Simulation summary

PBEsol ΔSCF on r²SCAN+rVV10 geometries run on Ge(100)-(2×1), with one OH and one H on each dimer, and every OH on the same side of the row, Si atom (in Cl3Si; bonded to 3 Cl, and to O of the surface) of the adsorbed product of the step O-H* + SiCl4 → O-SiCl3* + HCl, coverage 0.78 per nm² (remark: its lab check passed, but had no case like this; the product may have lower forms) finished: BE(Si 2p3/2) relative to E_vac of the surface prior to adsorption (single-line experimental calibration) = 107.87 eV
RPBE//rev-vdW-DF2 run on Rh(100): cyclo[C(CHCHO)CHCHCHCH]* → cyclo[C(CHCH)CHCHCHCH]* + O* (remark: not checked against measurements) finished: ΔE_rxn (species adsorbed separately) = 0.12 eV
HSE06-D3(BJ)//r²SCAN+rVV10 run on hydroxylated rutile SnO₂(110) (4.7 terminal OH nm⁻², 4.7 bridging OH nm⁻²), reaction OH* + phenol → OPh* + H2O (surface group's replacement), 1.29 nm² cell (remark: not checked against measurements; sensitive to the slab's thickness) finished: E_a from the adsorbed state = 1.31 eV, relative energy of the transition state (zero = separated reactants) = 0.38 eV, ΔE‡_rev (adsorbed products) = 1.16 eV, overall energy barrier including desorption (largest rise from any state to a later one) = 1.31 eV
RPBE on r²SCAN+rVV10 geometries run on Pca2_1 Hf₀.₅Zr₀.₅O₂(111) ferroelectric capacitor with Pt(111) electrodes under short-circuit boundary conditions, 6 cation planes thick, ordered alloy, fcc Pt strained to fit the film, abrupt single-domain model, polarization counted from cubic fluorite, with Y in place of all the outermost cations and 1/2 O removed for each outermost cation at its top interface, at the bottom electrode (remark: the same calculation in r2SCAN+rVV10 missed its lab check; an electrode reconstructed; includes any change in the interface's bonding) finished: Φ_n(P away from electrode) − Φ_n(P toward electrode) = -0.05 eV
HSE06-D3(BJ)//r²SCAN+rVV10 run on LaF3(0001), reaction La(acnac)2* + F* → La vacancy + LaF(acnac)2(g) (acnac = 4-iminopent-2-en-2-olate) at a top La atom (originally bonded to 9 F), 1.33 nm² cell (remark: not checked against measurements; a state may be metastable) finished: energy cost of releasing the etch product from the surface into the gas phase = 5.44 eV
BEEF-vdW on rev-vdW-DF2 geometries run on bare Cu(110) surface, ordered monolayer of the carboxylic acid C11H5F17O2 (R-COOH → RCOO* + ½ H2, R = 1H,1H,2H,2H-perfluorodecyl), 3.19 molecules per nm², 2 per cell (remark: not checked against measurements; a thicker slab binds a little more weakly) finished: grafting energy per molecule from the vapour onto the ungrafted surface (favourable when negative) = -1.60 eV
DD-PBE0 on HSE06 geometries run on alpha-Al2O3 [R-3c], interstitial Mo, charge +2, spin 1, about S6 symmetry, nucleus: Al with 6 O at 1.82 to 2.00 Å, 3.71 Å from the atom with the most spin, mean of 6 alike finished: ²⁷Al nuclear quadrupole coupling constant (NQCC) = -3.00 MHz, net unpaired spin inside the atomic Voronoi polyhedron = 0.002 electrons
r²SCAN molecular dynamics run on clean (1̄11) surface of monoclinic HfO₂, one impact of a neutral 25 eV F atom, incident along the normal, aimed at a point 0.1 Å from the highest Hf atom, on a line that passes 1.69 Å from O at the top and 0.10 Å from Hf 0.9 Å below the top, slab at 0 K, depths below the host's highest atom, negative above it (remark: the pseudopotentials make the closest collision's repulsion too high; the total energy wasn't well conserved; one trajectory, not a mean) finished: instantaneous slab kinetic energy (t = 0.6 fs) = 0.00 eV, instantaneous slab kinetic energy (t = 4.5 fs) = 0.00 eV, instantaneous slab kinetic energy (t = 8.4 fs) = 0.01 eV, instantaneous slab kinetic energy (t = 12.3 fs) = 0.04 eV, instantaneous slab kinetic energy (t = 16.2 fs) = 0.23 eV, instantaneous slab kinetic energy (t = 19.2 fs) = 3.02 eV
LAK on r²SCAN geometries run on amorphous oxide with a metal composition of In:Ga:Zn = 2:1:1, O atom (bonded to 1 In, 1 Ga and 1 Zn; 2.79 Å from the defect) at an O vacancy with one H 2.1 Å away (charge -1; as H on metal; the missing O was bonded to 2 In and 1 Ga; the metals nearest to the vacant site are Ga at 1.5 Å, In at 1.7 Å, In at 2.3 Å, Ga at 3.8 Å and In at 3.9 Å) (remark: such values missed their lab check; a learned potential made the glass; metals trap two of the electrons, and in HSE06 such forms are almost never as stable as charge +1) finished: ¹⁷O quadrupolar coupling constant C_Q = 4.45 MHz
RPBE on rescaled r²SCAN geometries run on Al [Fm3̄m, No. 225], freestanding 0.69 nm (111) film, 3 atomic layers, 300 K, current along [1-21] (remark: not checked against measurements) finished: ballistic-limit G/W (chemical potential shift Δμ = -0.1 eV) = 11.6 G₀/nm
r²SCAN+rVV10 run on Al₄Sb₃As [P4̄3m, No. 215], carbon at the arsenic position (C_As), an ordered alloy finished: Bader charge of the C atom in charge state 0 = -2.89 e, Bader charge of the C atom in charge state -1 = -2.89 e
r²SCAN+rVV10//rev-vdW-DF2 run on CH₃CC on Al/Rh-terminated RhAl(110) with 15.8 preadsorbed Al atoms/nm², 1.01 nm² cell (remark: the same calculation in rev-vdW-DF2 missed its lab check on clean surfaces; the surface itself rearranges) finished: formation energy w.r.t. CH₄(g) + H₂(g) = 4.52 eV, coverage-induced change in adsorption energy from the clean surface (positive if weaker) = 0.76 eV
hybrid DFT (HSE06) run on O vacancy with 2 Al substituting for 2 neighboring Hf near the a-HfO₂/a-SiO₂ interface, 1.2 Å into the amorphous HfO2 from interface 1 (remark: one site in one model; this method missed its lab check) finished: A_iso(17O) of the atom with the highest spin population, q = +1 = -57.4 MHz
RPBE run on Al/Hf(0001) (single adatom, B step, triangular microfacet) (remark: the same calculation in r2SCAN+rVV10 missed its lab check on metal adatoms) finished: atomic adsorption energy at the ascending step edge, relative to the free atom (negative if bound) = -3.890 eV
PBEsol ΔSCF on r²SCAN geometries run on 4H-SiC, phosphorus at the silicon position next to sulfur at the carbon position (P_Si–S_C), 4H polytype, charge +1, on the Si site with 4 C at 1.88 to 1.89 Å and the C site with 4 Si at 1.88 to 1.90 Å, atom: C with 1 P at 1.81 Å and 3 Si at 1.89 to 1.91 Å, 1.8 Å from the defect (remark: such values missed their lab check) finished: C 1s core-level shift relative to the same site in the perfect crystal = 0.82 eV, C 1s core-level shift with respect to the site-averaged pristine bulk value = 0.79 eV
HSE06 on r²SCAN geometries run on amorphous oxide with a metal composition of In:Ga:Zn = 1:4:1, Ga atom (bonded to 4 O; 3.08 Å from the defect) at an O vacancy holding one H (charge +1; as H on metal; the missing O was bonded to 1 In and 2 Ga; nearest metals Ga at 2.0 Å, In at 2.1 Å, Ga at 2.2 Å, Ga at 3.1 Å and In at 3.6 Å) (remark: such values missed their lab check; a learned potential made the glass) finished: NQCC C_Q for Ga-71 = 22.3 MHz
r²SCAN molecular dynamics run on aluminum nitride (AlN) [P6₃mc, No. 186], struck Al lattice atom, wurtzite structure, bonded to 4 N, 192-atom cell at 0 K, kicked about 3° off [10-10], 59° from pointing at a bonded neighbour, on a line that passes 0.5 Å from the N atom 3.6 Å ahead finished: maximum excursion d_max of the primary knock-on atom (PKA) following a recoil of 35.7 eV = 2.72 angstrom, maximum excursion d_max of the primary knock-on atom (PKA) following a recoil of 42.8 eV = 3.05 angstrom, maximum excursion d_max of the primary knock-on atom (PKA) following a recoil of 51.4 eV = 3.80 angstrom, maximum excursion d_max of the primary knock-on atom (PKA) following a recoil of 61.6 eV = 5.03 angstrom, maximum excursion d_max of the primary knock-on atom (PKA) following a recoil of 74 eV = 5.22 angstrom, maximum excursion d_max of the primary knock-on atom (PKA) following a recoil of 88.7 eV = 5.12 angstrom
DFT-PBEsol run on interfacial Zn in the Rh(111)/Ta-TaN(0001) coincidence interface (Ta-terminated TaN, WC structure type), one solute atom per 1.00 nm², matched at 16:13 surface cells, rotated by 13.9°, TaN strained by 1.5% and 1.5% (remark: not checked against measurements; an idealized interface, with no sites tried inside the TaN) finished: minimum segregation energy over all sites, relative to a substitutional site in bulk Rh (negative if bound) = -0.17 eV
ωB97M-V//r²SCAN+rVV10 run on β-Si₃N₄(0001), surface coverage 6.0 NH₂ nm⁻² and 6.0 NH nm⁻², reaction N-H* + N-SiHCl2* → (N)2SiHCl* + HCl (later ligand exchange; following N-H* + SiHCl3 → N-SiHCl2* + HCl; the grafted Si is bonded to one NH of the surface), 1.50 nm² cell (remark: r2SCAN+rVV10 missed its lab check on barriers; a higher saddle may lie on the way; the saddle covers only a later part of the step; the saddle covers only part of the step) finished: ΔE‡_rev (adsorbed products) = 0.38 eV
HSE06-D3(BJ)//r²SCAN+rVV10 run on Si(100)-(2×1):H with one H per dimer atom, etch step (*Si)2(*SiH)Si• + CCl4(g) → (*Si)2(*SiH)SiCl + CCl3(g) (the dangling bond taking Cl from CCl4), 1.18 nm² cell (remark: this method missed its lab check on barriers; no saddle was found; semilocal DFT tends to lower or remove radicals' barriers; the barrier from the intact adsorbed state is unknown) finished: overall energy barrier (largest increase from any state to a subsequent one, including desorption) = 0.26 eV
rev-vdW-DF2//r²SCAN+rVV10 run on NiCl2(10-14) with one added NiCl2 unit, reaction Ni* + 2 Cl* + 2 PEt3(g) → NiCl2(PEt3)2(g) at the added Ni atom (originally bonded to 4 Cl), 1.44 nm² cell (remark: not checked against measurements; another spin state is close in energy) finished: energy of the overall reaction per atom removed = -2.57 eV
DFT (r2SCAN) run on wurtzite GaN [P63mc], interstitial Ta, net spin 1 μB at charge +4 and 0 μB at charge +3, in a metastable form at charge +3 (remark: the same atoms are lower as another defect; such values missed their lab check) finished: reorganisation energy λ for q = +4, starting at the q = +3 equilibrium geometry = 1.43 eV, Huang–Rhys factor on the q = +4 potential energy surface, starting from the q = +3 structure = 67, effective phonon energy ħΩ in charge state +4, along the +4/+3 configuration coordinate = 20 meV, reorganisation energy λ for q = +3, starting at the q = +4 equilibrium geometry = 1.04 eV, Huang–Rhys factor on the q = +3 potential energy surface, starting from the q = +4 structure = 59, effective phonon energy ħΩ in charge state +3, along the +4/+3 configuration coordinate = 16 meV
DFT-PBEsol run on Ti₆₀C₁₅N₂₅ in amorphous form, melt-quenched (remark: some light atoms bonded to each other; not fully relaxed; a learned potential made the glass) finished: typical distance from C to the nearest atom of the same element = 3.06 angstrom, typical distance from C to its nearest N neighbor = 2.83 angstrom, typical distance from C to its nearest Ti neighbor = 2.07 angstrom, typical distance from N to the nearest atom of the same element = 2.80 angstrom, typical distance from N to its nearest Ti neighbor = 1.98 angstrom, typical distance from Ti to the nearest atom of the same element = 2.69 angstrom
HSE06 on r²SCAN geometries run on amorphous InGaO_x (In/Ga = 1/1), In atom (bonded to 5 O; 3.52 Å from the defect) at an O vacancy holding one H (charge -1; as H on metal; the missing O was bonded to 4 In; nearest metals In at 2.0 Å, In at 2.1 Å, In at 2.3 Å, In at 2.4 Å and In at 3.8 Å) (remark: such values missed their lab check, which had only other elements; a learned potential made the glass; it may ionize in a larger cell; metals trap two of the electrons, and in HSE06 such forms are almost never as stable as charge +1) finished: nuclear quadrupole interaction constant C_Q(¹¹⁵In) = 171 MHz